crystal & space group & case & method & remark & result & observed \\
\hline
Nb$_{2}$Ni$_{2}$GeSi & P4mm & - & HSE06 hybrid DFT & - & electronic density of states near the Fermi level (within about 0.2 eV) 0.626 states/eV per atom & - \\
LaLiZn$_{2}$Al & Imm2 & cell parameters taken from LaPdZn$_{2}$Al & r2SCAN+D3(BJ) & - & electronic density of states near the Fermi level (within about 0.2 eV) 0.799 states/eV per atom & - \\
magnesium metasilicate post-perovskite & - & - & PBEsol+D3(BJ) & doubtful: it includes the strain energy of another functional's geometry & E$_{form}$ -2.77 eV/atom & MgSiO3 (enstatite, Pbca): formation enthalpy = -1545.6 kJ/mol, or -3.2038 eV/atom (298.15 K) \\
MgCd2ZnSO3 & Pm & +0.8% uniaxial strain along [010] & r2SCAN meta-GGA & - & energy relative to the unstrained structure 0.262 meV/atom; longitudinal stress in uniaxial tension (+) or compression (−) 0.666 GPa & - \\
AlPSeS$_{2}$ & C2/m & - & PET-OMAD-S+D3(BJ) (machine-learned potential) & - & E$_{form}$ -0.49 eV/atom & - \\
Ga$_{5}$BP$_{6}$ & Pmm2 & - & r2SCAN meta-GGA & - & conduction-band effective mass 0.48 mₑ & - \\
MgZn$_{5}$CdS$_{7}$ & Cm & - & r2SCAN+rVV10 & - & E$_{form}$ -1.09 eV/atom & - \\
TaFeNiGa & I-4m2 & - & SevenNet-0 (machine-learned potential) & - & V/N 13.2 Å^3/atom & - \\